First-principles data

When Pb3TiO5 [P21/m] is calculated with HSE06, the volume is 17.0 Å³ per atom.